DFT results

When GdCoGe3 (space group I4mm) is calculated with SevenNet-l3i5 (machine-learned potential), the arithmetic mean of the Voigt and Reuss shear moduli is 21.96 GPa, the E<sub>VRH</sub> is 61.39 GPa, the elastic constant C<sub>11</sub> is 143.3 GPa, the elastic constant C<sub>12</sub> is 85.77 GPa, the elastic constant C<sub>13</sub> is 80.14 GPa and the elastic constant C<sub>33</sub> is 123.3 GPa. We ran SevenNet-0 (machine-learned potential) on Ba<sub>2</sub>PbS<sub>3</sub> (space group P-3m1) and found that its arithmetic mean of the Voigt and Reuss shear moduli is 20.98 GPa, its E<sub>VRH</sub> is 54.28 GPa, its elastic constant C<sub>11</sub> is 69.74 GPa, its elastic constant C<sub>12</sub> is 29.86 GPa, its elastic constant C<sub>13</sub> is 33.03 GPa and its elastic constant C<sub>33</sub> is 63.49 GPa. We ran MACE-MPA-0 (machine-learned potential) on FeCo<sub>4</sub>Ga<sub>3</sub> (space group R-3m) and found that its arithmetic mean of the Voigt and Reuss shear moduli is 86.17 GPa, its E<sub>VRH</sub> is 224.3 GPa, its elastic constant C<sub>11</sub> is 334.3 GPa, its elastic constant C<sub>12</sub> is 134.1 GPa, its elastic constant C<sub>13</sub> is 106.4 GPa and its elastic constant C<sub>33</sub> is 335.4 GPa. When PdB (space group I4<sub>1</sub>/amd) is calculated with MACE-MPA-0 (machine-learned potential) (remark: doubtful: the cell is unstable against strain in DFT), the arithmetic mean of the Voigt and Reuss shear moduli is 51.79 GPa, the E<sub>VRH</sub> is 143.7 GPa, the elastic constant C<sub>11</sub> is 251.1 GPa, the elastic constant C<sub>12</sub> is 163.9 GPa, the elastic constant C<sub>13</sub> is 196.2 GPa and the elastic constant C<sub>33</sub> is 346.9 GPa. We ran PET-MAD-S 1.6 (machine-learned potential) on La<sub>8</sub>Cu<sub>2</sub>Ag (space group C2/m) and found that its arithmetic mean of the Voigt and Reuss shear moduli is 4.67 GPa, its E<sub>VRH</sub> is 13.31 GPa, its Poisson's ratio ν<sub>H</sub> in the Hill approximation is 0.426, its v<sub>L</sub> (polycrystal) is 2.307 km s⁻¹, its isotropic aggregate V<sub>S</sub> is 0.828 km s⁻¹ and its θ<sub>D</sub> from elastic constants is 90.26 K. We ran PET-OMat-S (machine-learned potential) on Nb<sub>8</sub>Mn (space group I4/mmm) and found that its arithmetic mean of the Voigt and Reuss shear moduli is 21.49 GPa, its E<sub>VRH</sub> is 61.97 GPa, its elastic constant C<sub>11</sub> is 246.8 GPa, its elastic constant C<sub>12</sub> is 135.8 GPa, its elastic constant C<sub>13</sub> is 142.0 GPa and its elastic constant C<sub>33</sub> is 265.4 GPa. When Ni2Au3CuSn6 (space group P-31m) is calculated with MACE-MPA-0 (machine-learned potential), the arithmetic mean of the Voigt and Reuss shear moduli is 29.84 GPa, the E<sub>VRH</sub> is 79.89 GPa, the elastic constant C<sub>11</sub> is 114.7 GPa, the elastic constant C<sub>12</sub> is 68.81 GPa, the elastic constant C<sub>13</sub> is 55.63 GPa and the elastic constant C<sub>33</sub> is 155.3 GPa. We ran MACE-MPA-0 (machine-learned potential) on Ti<sub>2</sub>ScN (space group P6<sub>3</sub>/mmc) and found that its arithmetic mean of the Voigt and Reuss shear moduli is 55.97 GPa, its E<sub>VRH</sub> is 146.2 GPa, its elastic constant C<sub>11</sub> is 255.1 GPa, its elastic constant C<sub>12</sub> is 82.86 GPa, its elastic constant C<sub>13</sub> is 55.80 GPa and its elastic constant C<sub>33</sub> is 232.4 GPa.